- Cl6H2Pt [C2/c]: r2SCAN+rVV10 energy separation between the two highest valence bands 0.00 eV
- BiCl6Pd [C2/m]: r2SCAN+rVV10 net magnetization 0.00 μ_B/atom
- sodium cobalt(II) phosphate [P21/c]: r2SCAN+U ⟨μ_spin(Co)⟩ including induced moments 3 Bohr magnetons
- Br6CrKRb2 [P21/c]: r2SCAN+U+rVV10 theoretical direct band gap 2.34 eV
- O6Pb2Pt [Pnnm]: r2SCAN shifted to the HSE06 gap zero-frequency electronic refractive index 2.71, ε_inf 7.35, refractive index at 589 nm 3.00, Δn(λ → ∞) 0.384, birefringence value (Δn) at λ = 589 nm 0.686, energy at which direct absorption first reaches 1 per micrometre 1.17 eV
- AlIn7P8 [F-43m]: r2SCAN+rVV10 me* (DOS) 0.11 m0, CB effective density of states at 300 K 8.8e+17 per cm³, energy of the next conduction band above the lowest one 0.42 eV, hole effective mass 0.51 m0, valence-band density-of-states effective mass 1.8 m0, valence-band effective DOS at 300 K 5.9e+19 per cm³
- BaGa3Zn2 [P6/mmm]: DFT (r2SCAN) barium 5d density of states at the Fermi energy per eV per barium atom 0.43, zinc 3d density of states at the Fermi energy per eV per zinc atom 0.012, gallium 4s density of states at the Fermi energy per eV per gallium atom 0.092, gallium 4p density of states at the Fermi energy per eV per gallium atom 0.36
- AlCNbTi [P-3m1]: DFT (r2SCAN) ε2^inter(0.5 eV) 42, ε2^inter(0.75 eV) 37, ε2^inter(1 eV) 34, ε2^inter(1.25 eV) 30, ε2^inter(1.5 eV) 23, ε2^inter(2 eV) 16